Computed values

Q: What does MACE-MPA-0 (machine-learned potential) give for InAu4Mn3 [I4/mmm] (remark: not the ground state)?
A: The K0 is 103 GPa.

Q: What does SevenNet-l3i5 (machine-learned potential) give for Ga2SrAs2 [R-3m]?
A: The K0 is 45 GPa.

Task: estimate the PET-MAD-S 1.6 (machine-learned potential) result for Al4NP2As [Pmm2].
Answer: K0 95 GPa

Task: estimate the PBEsol result for MnLiTl2H6 [P-3m1].
Answer: K0 21 GPa

Task: estimate the PET-OMat-S (machine-learned potential) result for FeSn2 [Fddd].
Answer: K0 82 GPa

Q: What does MACE-MPA-0 (machine-learned potential) give for Al4NiCo2 [R-3m]?
A: The K0 is 152 GPa.

Task: estimate the PBEsol result for BiNiPd6 [P4/mmm].
Answer: K0 173 GPa

Task: estimate the LDA result for CBrN [R3m] (on the lattice of CIN).
Answer: K0 4 GPa

Task: estimate the r2SCAN result for HfB12 [Fm-3m].
Answer: K0 243 GPa

Q: What does BLYP give for IrSi2 [Fm-3m]?
A: The K0 is 147 GPa.

Q: What does PET-OMat-S (machine-learned potential) give for Mg8RhU2 [P4/mmm]?
A: The K0 is 43 GPa.

Q: What does HSE12s give for CuCa3N2O [P4/mmm]?
A: The K0 is 99 GPa.

Q: What does HSE06 give for B2PN [I-42d]?
A: The K0 is 253 GPa.

Q: What does PBEsol give for AgSO3 [P21/m]?
A: The K0 is 48 GPa.

Q: What does rigid-ion Morse (force field) give for MnAl2GeO6 [R3]?
A: The K0 is 210 GPa.

Q: What does MACE-MPA-0 (machine-learned potential) give for NiPd6 [C2/m]?
A: The K0 is 152 GPa.